Calculated properties

According to ωB97M-V//r2SCAN+rVV10, the reaction [C4H10O3P]* + Mo(CO)6 → [C4H10O3P]Mo(CO)5* + CO at a full inhibitor layer of butylphosphonic acid (bound by BuPO3H2 + OH* → PC4H10O3* + H2O; 5.4 per nm²) on OH-terminated amorphous Al2O3 (7.2 OH nm⁻²) (1.11 nm² cell) (remark: not checked against measurements; a higher saddle may lie on the way; from a constrained structure, not a true saddle; one patch of a glass that a learned potential made; the constraint may raise the top; the reference layer relaxed to a lower form; the slab has a lower form) has an apparent activation energy relative to the separated reactants of 1.67 eV and an E_TS − E_IS, with the adsorbed state as initial state (IS) of 2.19 eV.